Simulation summary

[hybrid DFT (HSE06)] monoclinic Co5 Ir1(010) surface (Cm), 5.1 Å thick layer: DOS within ~0.2 eV of EF = 0.220 states/eV per atom, spin polarization around the Fermi energy = 25.94 %, maximum site-projected spin moment = 2.230 μ_B
[DFT-PBEsol] RhAg8 (I4/mmm), (001) surface, 4.1 Å film (remark: doubtful): DOS within ~0.2 eV of EF = 0.552 states/eV per atom
[DFT-PBEsol] tetragonal Au4 Pd2 Sr1(100) surface (I4/mmm), 3.5 Å thick layer: DOS within ~0.2 eV of EF = 0.814 states/eV per atom
[r²SCAN+SOC] orthorhombic N2 Ta1 W1(110) surface (Cmc2₁), 12.2 Å thick layer: DOS within ~0.2 eV of EF = 0.366 states/eV per atom
[DFT (LDA)] orthorhombic Te1 Ti1(010) surface (Pnma), 11.0 Å thick layer: DOS within ~0.2 eV of EF = 0.939 states/eV per atom
[DFT (LDA)] tetragonal In3 Ti1 Zr4(100) surface (I4/mmm), 4.3 Å thick layer: DOS within ~0.2 eV of EF = 1.347 states/eV per atom
[TASK] monoclinic Ni1 Pd2 (C2/m): DOS within ~0.2 eV of EF = 1.272 states/eV per atom, spin polarization around the Fermi energy = -82.19 %, maximum site-projected spin moment = 1.004 μ_B
[r²SCAN+rVV10] monoclinic Ru1 Ta5 (C2/m): DOS within ~0.2 eV of EF = 0.672 states/eV per atom